Relaxed structures from a DFT study of interstitial Cu at the Cd core of the Frank partial of interstitial type in CdTe (F-43m)

They can include metastable forms and reference structures, such as a clean host or a free molecule. Learned potentials proposed many of the starting structures, and made any amorphous part.

The defect in the dipole's cell (Cd312CuTe312, charge -3), relaxed in r2SCAN:
625
Lattice="24.1519 -24.6526 0.0031 23.9229 24.6526 -0.1369 0 0 18.5481" pbc="T T T"
Te 33.354 -8.5 -0.067
Cd 36.139 -8.021 -0.056
Cd 28.061 -7.119 -0.055
Te 28.104 -4.258 -0.058
Cd 30.843 -3.458 -0.059
Cd 22.635 -3.281 -0.055
Te 22.62 -0.429 -0.063
Te 25.34 3.327 -0.076
Te 33.581 3.348 -0.098
Cd 28.047 4.245 -0.09
Te 41.419 5.055 -0.12
Cd 35.805 5.216 -0.069
Cd 22.621 8.02 -0.081
Cd 28.1 15.644 -0.121
Te 28.094 18.477 -0.123
Cd 25.459 -22.217 0.033
Te 25.305 -19.393 -0.01
Cd 27.969 -18.436 -0.012
Te 27.957 -15.609 -0.024
Cd 30.687 -14.817 -0.029
Cd 22.68 -14.646 -0.022
Te 30.645 -11.97 -0.047
Cd 25.337 -10.845 -0.039
Cd 12.076 -8.114 0.032
Te 12.213 -5.312 0.015
Cd 6.792 -5.075 0.038
Te 36.076 -5.114 -0.038
Te 6.711 -2.266 0.041
Cd 4.066 -1.35 0.036
Te 30.841 -0.551 -0.048
Cd 25.327 0.475 -0.048
Cd 41.68 2.255 -0.048
Te 17.004 3.362 -0.046
Cd 11.918 4.359 -0.023
Te 9.095 5.161 0
Te 11.749 8.167 -0.006
Te 3.931 1.464 0.07
Cd 37.811 2.022 0.837
Cd 13.541 -0.865 1.967
Cd 40.495 -1.419 2.124
Cd 39.927 5.776 2.149
Te 40.233 -5.797 2.193
Cd 42.99 -5.158 2.188
Te 16.024 -4.666 2.219
Te 43.114 -2.342 2.152
Te 35.049 -0.823 2.166
Te 40.247 1.376 2.196
Cd 45.493 2.414 2.181
Te 29.46 3.313 2.237
Te 21.184 3.369 2.246
Cd 23.905 4.243 2.241
Cd 32.138 4.301 2.216
Te 37.379 4.469 2.154
Te 24.035 7.096 2.222
Te 32.135 7.195 2.198
Te 15.8 7.457 2.213
Cd 26.722 8.034 2.211
Cd 18.526 8.175 2.218
Cd 34.56 8.735 2.199
Cd 10.655 9.504 2.156
Te 26.773 10.885 2.205
Te 18.628 11.062 2.219
Te 34.704 11.561 2.193
Cd 21.345 11.847 2.212
Cd 29.434 11.909 2.191
Cd 13.361 12.689 2.235
Te 21.405 14.698 2.202
Te 29.49 14.76 2.191
Cd 24.093 15.6 2.196
Cd 16.085 16.023 2.209
Cd 32.078 15.992 2.177
Te 24.097 18.437 2.188
Cd 26.755 19.424 2.185
Cd 24.119 23.231 2.183
Te 24.174 -23.254 2.314
Te 21.406 -19.427 2.318
Te 29.242 -19.393 2.307
Cd 24.049 -18.406 2.312
Te 16.034 -16.066 2.306
Te 31.983 -15.722 2.291
Te 23.997 -15.58 2.298
Cd 18.636 -14.888 2.298
Cd 26.677 -14.627 2.29
Te 34.694 -12.313 2.26
Te 18.674 -12.058 2.286
Cd 13.322 -11.755 2.319
Te 26.664 -11.789 2.279
Cd 21.29 -10.91 2.283
Cd 29.388 -10.946 2.271
Te 37.436 -9.062 2.26
Te 13.472 -8.933 2.334
Te 21.323 -8.065 2.27
Te 29.39 -8.091 2.262
Cd 15.967 -7.506 2.267
Cd 32.147 -7.364 2.254
Cd 23.994 -7.065 2.267
Te 8.265 -5.839 2.318
Cd 10.838 -4.491 2.338
Te 32.182 -4.468 2.255
Te 24.037 -4.215 2.256
Cd 34.97 -3.824 2.272
Cd 18.564 -3.353 2.264
Cd 26.74 -3.305 2.263
Te 2.822 -2.397 2.35
Cd 8.021 -1.214 2.29
Te 18.519 -0.486 2.26
Te 26.774 -0.448 2.259
Cd 21.199 0.512 2.253
Cd 29.491 0.451 2.291
Cd 5.333 2.447 2.345
Cd 15.617 4.541 2.269
Cd 7.791 6.114 2.277
Te 7.994 1.568 2.384
Te 12.93 3.793 2.542
Te 10.843 -1.664 2.576
Cd 37.077 0.039 4.093
Te 39.014 -2.059 4.42
Cd 38.896 -4.869 4.517
Cd 44.379 -1.409 4.49
Te 14.563 -0.982 4.547
Te 44.218 1.401 4.474
Te 33.569 3.35 4.538
Te 41.366 5.09 4.475
Cd 11.886 5.524 4.498
Te 28.087 7.101 4.541
Te 19.929 7.178 4.528
Te 36.014 7.898 4.461
Cd 22.628 8.027 4.526
Cd 30.751 8.119 4.526
Te 11.837 8.418 4.504
Cd 38.53 9.295 4.49
Te 22.706 10.89 4.528
Te 30.795 10.987 4.517
Cd 25.391 11.807 4.519
Cd 17.37 12.156 4.538
Cd 33.316 12.353 4.519
Te 25.438 14.653 4.512
Te 17.372 15.015 4.532
Cd 28.102 15.646 4.504
Cd 20.113 15.701 4.521
Te 20.125 18.533 4.508
Te 28.09 18.48 4.5
Cd 22.81 19.423 4.51
Te 22.847 22.257 4.504
Cd 25.428 -22.219 4.606
Te 25.315 -19.392 4.628
Cd 20.075 -18.512 4.628
Cd 27.981 -18.428 4.628
Te 20.027 -15.7 4.618
Te 27.955 -15.603 4.609
Cd 30.684 -14.81 4.606
Cd 22.669 -14.644 4.613
Te 14.726 -12.529 4.632
Te 30.644 -11.964 4.593
Te 22.655 -11.81 4.602
Cd 33.418 -11.361 4.605
Cd 17.28 -11.219 4.599
Cd 25.336 -10.841 4.596
Te 9.522 -9.475 4.649
Te 33.356 -8.485 4.579
Te 17.367 -8.381 4.576
Cd 12.065 -8.132 4.64
Te 25.358 -7.994 4.585
Cd 36.138 -7.985 4.574
Cd 19.95 -7.147 4.589
Cd 28.069 -7.106 4.58
Cd 6.792 -5.091 4.604
Te 36.071 -5.074 4.599
Te 19.983 -4.294 4.567
Te 28.127 -4.244 4.575
Cd 14.681 -3.819 4.577
Cd 30.867 -3.428 4.573
Cd 22.647 -3.281 4.571
Te 6.784 -2.279 4.614
Cd 4.131 -1.367 4.65
Te 30.953 -0.527 4.573
Te 22.649 -0.428 4.556
Cd 33.669 0.425 4.605
Cd 17.092 0.472 4.579
Cd 25.359 0.476 4.576
Te 3.89 1.442 4.569
Cd 41.571 2.299 4.553
Te 25.336 3.328 4.562
Te 17.046 3.384 4.575
Cd 28.042 4.247 4.558
Cd 19.753 4.295 4.58
Cd 35.893 5.049 4.552
Te 9.042 5.201 4.615
Cd 14.654 8.658 4.595
Te 14.612 11.597 4.561
Te 12.194 -5.318 4.67
Cd 9.149 2.415 4.872
Cd 11.571 -0.839 5.197
Te 11.803 1.922 5.754
Cd 37.681 2.01 5.775
Cd 40.475 -1.384 6.731
Te 40.218 -5.808 6.84
Cd 42.972 -5.157 6.828
Te 43.088 -2.342 6.802
Cd 45.502 2.388 6.785
Cd 39.964 5.79 6.806
Te 32.153 7.184 6.839
Cd 34.615 8.674 6.791
Te 26.746 10.871 6.845
Te 34.727 11.513 6.816
Cd 29.409 11.878 6.84
Te 29.446 14.724 6.831
Te 21.444 14.771 6.847
Cd 24.137 15.641 6.834
Cd 32.024 15.937 6.835
Te 24.13 18.473 6.827
Cd 26.795 19.452 6.828
Cd 24.128 23.252 6.818
Te 21.381 -19.445 6.944
Te 29.259 -19.37 6.946
Cd 24.02 -18.42 6.937
Te 16.043 -16.053 6.944
Te 31.987 -15.728 6.922
Te 23.988 -15.591 6.929
Cd 18.639 -14.866 6.932
Cd 26.668 -14.642 6.928
Te 34.701 -12.44 6.889
Te 18.67 -12.038 6.925
Te 26.65 -11.803 6.914
Cd 13.32 -11.749 6.947
Cd 29.369 -10.959 6.909
Cd 21.292 -10.904 6.92
Te 37.413 -9.061 6.896
Te 21.325 -8.059 6.909
Te 29.371 -8.106 6.899
Cd 15.976 -7.56 6.902
Cd 32.121 -7.365 6.889
Cd 23.998 -7.06 6.902
Te 16.086 -4.723 6.861
Te 32.141 -4.486 6.899
Te 24.035 -4.209 6.892
Cd 34.929 -3.866 6.947
Cd 18.596 -3.347 6.883
Cd 26.742 -3.304 6.892
Te 18.549 -0.485 6.874
Te 26.793 -0.448 6.887
Cd 29.527 0.433 6.894
Cd 21.22 0.504 6.864
Te 7.534 1.376 6.903
Te 40.292 1.407 6.865
Cd 4.983 2.482 6.937
Te 29.46 3.3 6.872
Te 21.191 3.361 6.897
Cd 23.907 4.248 6.883
Cd 32.137 4.291 6.865
Cd 15.769 4.578 6.884
Te 37.39 4.552 6.899
Te 24.001 7.099 6.862
Te 16.062 7.639 6.863
Cd 26.693 8.022 6.862
Cd 18.736 8.362 6.857
Te 18.713 11.214 6.871
Cd 21.435 11.933 6.855
Cd 13.343 12.692 6.888
Cd 16.066 16.008 6.854
Te 24.216 -23.228 6.953
Te 13.453 -8.925 6.963
Te 8.118 -5.912 6.963
Cd 10.669 -4.642 6.952
Te 2.845 -2.366 6.968
Cd 8.071 -1.389 6.972
Te 34.884 -0.898 6.953
Te 13.147 5.428 7.021
Cd 7.843 6.113 6.972
Cd 10.7 9.316 6.958
Te 10.698 -1.964 7.551
Te 11.58 1.581 8.502
Cd 37.055 0.047 8.582
Te 14.605 -0.945 8.752
Te 38.991 -2.03 9.042
Cd 38.881 -4.838 9.147
Cd 14.686 -3.756 9.131
Cd 44.359 -1.413 9.138
Te 44.248 1.398 9.106
Cd 8.925 2.36 9.099
Te 41.374 5.087 9.138
Te 36.014 7.908 9.119
Cd 14.512 8.579 9.1
Cd 38.546 9.295 9.134
Cd 33.337 12.321 9.142
Cd 22.8 19.424 9.139
Te 22.835 22.258 9.131
Te 20.03 -15.698 9.246
Te 27.958 -15.606 9.246
Cd 30.688 -14.812 9.242
Cd 22.673 -14.647 9.247
Te 30.649 -11.966 9.221
Te 22.656 -11.815 9.236
Cd 33.426 -11.362 9.179
Cd 17.275 -11.22 9.249
Cd 25.335 -10.847 9.233
Te 33.355 -8.489 9.196
Te 17.364 -8.382 9.23
Te 25.351 -8.002 9.221
Cd 36.134 -7.968 9.218
Cd 19.944 -7.14 9.224
Cd 28.061 -7.12 9.22
Te 19.969 -4.288 9.214
Te 28.104 -4.261 9.213
Cd 30.838 -3.439 9.221
Cd 22.636 -3.282 9.207
Te 30.872 -0.545 9.249
Te 22.625 -0.43 9.194
Cd 17.061 0.4 9.209
Cd 25.336 0.471 9.188
Cd 41.609 2.286 9.197
Te 25.343 3.324 9.195
Te 33.542 3.281 9.176
Te 17.004 3.36 9.228
Cd 28.055 4.235 9.202
Cd 19.705 4.286 9.203
Cd 35.76 5.077 9.202
Te 28.105 7.092 9.17
Te 19.922 7.17 9.19
Cd 22.621 8.019 9.195
Cd 30.777 8.105 9.176
Te 22.707 10.882 9.176
Te 30.804 10.975 9.153
Te 14.58 11.547 9.192
Cd 25.389 11.806 9.169
Cd 17.328 12.149 9.192
Te 25.436 14.651 9.157
Te 17.352 15.015 9.187
Cd 28.097 15.645 9.155
Cd 20.093 15.705 9.164
Te 20.111 18.54 9.153
Te 28.093 18.479 9.151
Cd 25.449 -22.216 9.295
Te 25.304 -19.391 9.254
Cd 20.077 -18.508 9.264
Cd 27.967 -18.433 9.257
Te 14.721 -12.527 9.266
Te 9.544 -9.501 9.271
Cd 12.078 -8.122 9.3
Te 12.216 -5.319 9.285
Cd 6.788 -5.07 9.314
Te 36.06 -5.063 9.274
Te 6.706 -2.263 9.316
Cd 4.062 -1.347 9.312
Cd 33.609 0.283 9.313
Te 3.923 1.467 9.34
Cd 11.921 4.361 9.252
Te 9.098 5.164 9.273
Te 11.751 8.17 9.268
Cd 37.679 2.014 10.27
Cd 13.545 -0.86 11.238
Te 43.018 -2.302 11.447
Cd 40.395 -1.317 11.366
Cd 45.475 2.406 11.423
Cd 10.656 9.509 11.428
Cd 32.08 15.992 11.445
Te 34.696 -12.308 11.529
Cd 29.384 -10.959 11.542
Te 37.432 -9.052 11.522
Te 21.315 -8.069 11.541
Te 29.382 -8.107 11.536
Cd 15.964 -7.508 11.535
Cd 32.141 -7.382 11.523
Cd 23.985 -7.074 11.536
Te 40.199 -5.734 11.497
Cd 42.963 -5.122 11.465
Te 16.023 -4.668 11.489
Te 32.158 -4.495 11.527
Te 24.016 -4.225 11.525
Cd 18.563 -3.355 11.532
Cd 26.718 -3.322 11.525
Te 18.52 -0.488 11.528
Te 26.719 -0.465 11.519
Cd 29.426 0.428 11.532
Cd 21.2 0.508 11.512
Te 40.243 1.463 11.493
Te 29.468 3.294 11.522
Te 21.184 3.365 11.517
Cd 23.905 4.237 11.511
Cd 32.173 4.258 11.499
Cd 15.616 4.54 11.542
Cd 39.947 5.774 11.458
Cd 7.793 6.116 11.549
Te 24.035 7.091 11.495
Te 32.173 7.158 11.488
Te 15.8 7.458 11.486
Cd 26.722 8.03 11.487
Cd 18.525 8.175 11.492
Cd 34.635 8.656 11.463
Te 26.773 10.881 11.478
Te 18.629 11.063 11.495
Te 34.725 11.505 11.459
Cd 21.344 11.85 11.486
Cd 29.432 11.909 11.468
Cd 13.362 12.7 11.503
Te 21.405 14.701 11.473
Te 29.492 14.76 11.463
Cd 24.092 15.604 11.469
Cd 16.072 16.079 11.497
Te 24.096 18.44 11.458
Cd 26.753 19.427 11.457
Cd 24.109 23.234 11.454
Te 24.163 -23.251 11.575
Te 21.403 -19.43 11.573
Te 29.243 -19.391 11.575
Cd 24.045 -18.409 11.576
Te 16.039 -16.062 11.594
Te 31.985 -15.719 11.562
Te 23.993 -15.583 11.567
Cd 18.638 -14.89 11.565
Cd 26.674 -14.635 11.561
Te 18.676 -12.058 11.559
Cd 13.316 -11.765 11.587
Te 26.66 -11.798 11.55
Cd 21.29 -10.913 11.552
Te 13.472 -8.94 11.601
Te 8.268 -5.839 11.588
Cd 10.842 -4.491 11.607
Cd 34.921 -3.739 11.588
Te 2.813 -2.393 11.623
Cd 8.026 -1.211 11.56
Cd 5.332 2.449 11.612
Te 37.315 4.553 11.563
Te 35.023 -0.805 11.662
Te 7.993 1.57 11.655
Te 10.847 -1.664 11.845
Te 12.929 3.796 11.818
Te 38.937 -1.927 13.739
Cd 44.363 -1.408 13.747
Cd 33.332 0.265 13.719
Cd 41.644 2.346 13.747
Cd 36.137 -7.998 13.841
Cd 38.845 -4.772 13.81
Te 19.976 -4.29 13.841
Te 28.052 -4.305 13.85
Cd 14.682 -3.819 13.848
Cd 30.791 -3.544 13.837
Cd 22.64 -3.284 13.844
Te 14.565 -0.982 13.818
Te 22.626 -0.432 13.829
Cd 25.33 0.475 13.843
Te 3.889 1.444 13.836
Te 44.268 1.405 13.76
Te 33.501 3.134 13.819
Te 25.333 3.326 13.836
Te 17.046 3.382 13.848
Cd 28.041 4.241 13.826
Te 41.41 5.124 13.766
Cd 11.885 5.528 13.772
Cu 36.712 5.532 13.841
Te 28.094 7.097 13.812
Te 19.929 7.174 13.799
Cd 22.627 8.024 13.796
Te 36.11 7.965 13.759
Cd 30.764 8.109 13.788
Te 11.837 8.421 13.778
Cd 38.562 9.382 13.777
Te 22.707 10.886 13.798
Te 30.8 10.979 13.785
Te 14.612 11.599 13.828
Cd 25.39 11.807 13.789
Cd 17.368 12.167 13.808
Cd 33.324 12.343 13.763
Te 25.441 14.652 13.781
Te 17.371 15.028 13.797
Cd 28.103 15.648 13.775
Cd 20.113 15.709 13.789
Te 20.125 18.541 13.766
Te 28.094 18.481 13.768
Cd 22.812 19.425 13.78
Te 22.834 22.259 13.774
Cd 25.426 -22.218 13.864
Te 25.314 -19.392 13.893
Cd 20.122 -18.489 13.896
Cd 27.982 -18.432 13.898
Te 20.033 -15.685 13.891
Te 27.953 -15.607 13.881
Cd 30.682 -14.817 13.879
Cd 22.678 -14.644 13.886
Te 14.744 -12.464 13.912
Te 30.641 -11.971 13.866
Te 22.648 -11.814 13.875
Cd 33.416 -11.371 13.879
Cd 17.306 -11.191 13.875
Cd 25.329 -10.861 13.868
Te 9.526 -9.483 13.91
Te 33.354 -8.498 13.85
Te 17.368 -8.361 13.851
Cd 12.067 -8.132 13.905
Te 25.328 -8.019 13.858
Cd 28.038 -7.158 13.852
Cd 19.952 -7.14 13.863
Te 12.196 -5.318 13.94
Cd 6.796 -5.09 13.873
Te 36.048 -5.092 13.86
Te 6.79 -2.278 13.883
Cd 4.138 -1.365 13.914
Te 30.698 -0.66 13.873
Cd 36.951 0.09 13.945
Cd 17.096 0.47 13.851
Cd 36.4 2.815 13.863
Cd 19.753 4.29 13.852
Te 9.04 5.203 13.889
Cd 14.654 8.659 13.867
Cd 9.147 2.417 14.145
Cd 11.574 -0.839 14.466
Te 11.8 1.922 15.027
Cd 40.483 -1.404 16.029
Cd 34.62 8.686 16.031
Te 40.219 -5.783 16.084
Cd 42.985 -5.171 16.097
Te 16.083 -4.716 16.139
Te 43.095 -2.353 16.075
Cd 21.218 0.503 16.147
Te 40.465 1.4 16.109
Cd 45.544 2.401 16.065
Te 29.466 3.304 16.143
Cd 32.168 4.268 16.121
Te 37.378 4.704 16.125
Cd 40.044 5.813 16.11
Te 23.999 7.097 16.133
Te 32.172 7.167 16.093
Te 16.061 7.639 16.136
Cd 26.689 8.024 16.124
Cd 18.736 8.358 16.127
Te 26.747 10.873 16.115
Te 18.715 11.211 16.135
Te 34.719 11.534 16.078
Cd 21.437 11.929 16.124
Cd 29.41 11.881 16.101
Te 29.448 14.726 16.101
Te 21.449 14.767 16.109
Cd 24.142 15.637 16.104
Cd 32.029 15.935 16.096
Cd 16.066 16.026 16.114
Te 24.138 18.468 16.091
Cd 26.802 19.451 16.098
Cd 24.144 23.251 16.073
Te 24.248 -23.229 16.228
Te 21.403 -19.438 16.218
Te 29.254 -19.372 16.22
Cd 24.041 -18.418 16.213
Te 16.06 -16.033 16.23
Te 31.985 -15.73 16.198
Te 23.991 -15.591 16.205
Cd 18.655 -14.859 16.216
Cd 26.672 -14.649 16.204
Te 34.701 -12.442 16.166
Te 18.677 -12.032 16.203
Te 26.644 -11.811 16.19
Cd 13.307 -11.731 16.224
Cd 29.364 -10.977 16.185
Cd 21.298 -10.903 16.199
Te 37.419 -9.074 16.16
Te 13.447 -8.907 16.239
Te 21.318 -8.06 16.185
Te 29.357 -8.126 16.174
Cd 15.974 -7.553 16.18
Cd 32.111 -7.407 16.167
Cd 23.989 -7.066 16.18
Te 8.12 -5.913 16.232
Cd 10.672 -4.643 16.223
Te 32.109 -4.532 16.17
Te 24.015 -4.217 16.171
Cd 34.893 -3.923 16.203
Cd 18.595 -3.345 16.162
Cd 26.721 -3.318 16.174
Te 2.858 -2.368 16.233
Cd 8.073 -1.389 16.244
Te 34.849 -0.977 16.172
Te 18.547 -0.484 16.152
Te 26.718 -0.461 16.176
Cd 29.423 0.445 16.196
Te 7.532 1.375 16.174
Cd 4.979 2.479 16.208
Te 21.189 3.36 16.172
Cd 23.905 4.246 16.156
Cd 15.769 4.577 16.157
Cd 7.839 6.11 16.247
Cd 10.698 9.314 16.233
Cd 13.346 12.681 16.16
Te 13.146 5.427 16.295
Cd 37.723 1.885 16.392
Te 10.7 -1.964 16.821
Te 11.576 1.579 17.774
Te 14.604 -0.941 18.032
Cd 36.836 -0.291 18.165
Cd 38.892 -4.887 18.418
Cd 14.684 -3.752 18.41
Te 39.024 -2.067 18.352
Cd 44.41 -1.419 18.383
Cd 33.501 0.407 18.408
Te 44.315 1.39 18.393
Cd 8.921 2.357 18.372
Te 28.098 7.1 18.435
Te 35.974 8.025 18.412
Cd 30.77 8.112 18.402
Cd 14.51 8.574 18.375
Cd 38.541 9.325 18.403
Te 22.708 10.883 18.449
Te 30.801 10.981 18.417
Cd 25.39 11.806 18.44
Cd 33.327 12.339 18.399
Te 25.438 14.651 18.43
Te 17.358 15.002 18.434
Cd 20.101 15.688 18.431
Te 20.127 18.522 18.413
Cd 22.814 19.412 18.407
Te 22.877 22.245 18.393
Cd 20.109 -18.506 18.543
Te 20.038 -15.698 18.531
Te 14.719 -12.502 18.539
Te 22.658 -11.813 18.516
Cd 33.423 -11.373 18.458
Cd 17.279 -11.211 18.523
Te 9.539 -9.485 18.544
Te 17.365 -8.375 18.508
Te 25.351 -8 18.497
Cd 19.945 -7.137 18.503
Te 19.968 -4.285 18.494
Cd 17.061 0.403 18.488
Cd 19.705 4.287 18.479
Te 19.922 7.171 18.463
Te 14.579 11.541 18.469
Cd 17.329 12.136 18.456
